Simulation summary

We ran LDA on TaTi<sub>3</sub>Si<sub>4</sub> (Pmmm) (-0.8% biaxial strain in the (001) plane) and found that its density of states N(E) averaged over approximately E<sub>F</sub> ± 0.2 eV is 0.549 states/eV per atom, its E(ε) − E(0) is 0.833 meV/atom and its average in-plane normal stress (+ tensile, − compressive) is -1.391 GPa.
When NbWCN (P3m1) is calculated with PBE, the volume is 10.8 A^3/atom.
When CoPt<sub>2</sub>Cu (R3m) is calculated with EAM (force field), the incompressibility is 193 GPa.
When PtCoGeSi (Pm) is calculated with PW91 (remark: doubtful: it includes the strain energy of another functional's geometry), the E<sub>form</sub> is -0.47 eV/atom.